Computed values

According to transition-state theory on rev-vdW-DF2//r2SCAN+rVV10 (no better than guessing on published processes), the initial uptake of bis(cyclopentadienyl)ruthenium after the inhibitor aniline (100 Pa; a full layer wherever it stays) on bare Cu(111) versus methylated amorphous SiO2 (a model of SiOCH), with 2.8 Si-CH3 and 1.4 OH per nm² (precursor at 10 Pa) (remark: this method missed its lab check on sticking probabilities; first steps on ideal surfaces, not a film's selectivity; one patch of a glass that a learned potential made; the slab may have a lower form; this approach missed its lab check on selectivity; uptake on Cu(111) is rough; uptake on SiOCH is rough) has a log10 of the uptake rate on Cu(111) over that on SiOCH (150 °C) of 14.1, a log10 of the uptake rate on Cu(111) over that on SiOCH (250 °C) of 10.6 and a log10 of the uptake rate on Cu(111) over that on SiOCH (350 °C) of 8.5.
At the BEEF-vdW on rev-vdW-DF2 geometries level, an ordered monolayer of the amine C4H11N (R-NH2 → RNH2*, R = butyl) on Mo(110) (clean surface) (2-molecule cell, 4.09 molecules/nm²) (remark: this kind of calculation missed its lab check; such changes were mostly too negative) shows a change in work function on coating of -2.44 eV.
According to LAK on r2SCAN geometries, an In atom (bonded to 6 O; 3.99 Å from the defect) at an O vacancy holding one H (charge +1; as H on metal; the missing O was bonded to 1 In, 1 Ga and 2 Zn; nearest metals Zn at 1.6 Å, In at 2.2 Å, Zn at 2.6 Å, Ga at 3.1 Å and In at 3.4 Å) in amorphous InGaZnO4 cooled from the melt at 270 K/ps (remark: such values missed their lab check, which had only other elements; a learned potential made the glass; includes a lasting rearrangement of the glass) has a quadrupole coupling C_Q of ¹¹⁵In of 231 MHz.
At the ωB97M-V//ωB97X-D3(BJ) level, gaseous ZrCl(NEtMe) (name: chloro(ethylmethylamido)zirconium) (remark: not checked against measurements; a ground state's spin is unsure) shows an adiabatic ionization energy (the cation is rearranged) of 5.79 eV.
According to CCSD(T)//ωB97X-D3(BJ), ReCl2⁻ formation by electron attachment to gas-phase ReCl3 with loss of a neutral chlorine atom (remark: not checked against measurements) has a thermochemical threshold energy at 0 K of 0.90 eV.
At the RPBE level, O at the Σ5 symmetric tilt grain boundary on the (310) plane with [001] tilt axis in fcc Al (1 solute atom per 1.01 nm²) (remark: only its sign in r2SCAN was checked against measurements) shows a Rice-Wang change in the work of separation per solute atom (negative if embrittling) (solute at its most stable site on either fracture surface) of -0.44 eV.
According to r2SCAN+rVV10, a C atom (bonded to 3 H and Si; one of 4 alike) of intact adsorbed SiMe3(NHSiMe3) on clean, distorted cubic TaN(100) surface (adsorbate coverage of 0.65 per nm²) (remark: the thin slab distorts; the surface is metastable, as it has a lower form; at best metastable, as a reacted form is lower) has a bond length C-H of 1.09 Å, a bond length C-Si of 1.87 Å and a height above the adsorbate-free surface's top heavy atom of 3.6 Å.
According to r²SCAN, one rhodium atom per cell adsorbed on CsCl-type RhAl(110) (slab cell with in-plane area A = 100 Å^2) has a mean Al-Rh bond length between added atoms and the substrate of 2.31 Å and a mean Rh-Rh bond length between added atoms and the substrate of 2.75 Å.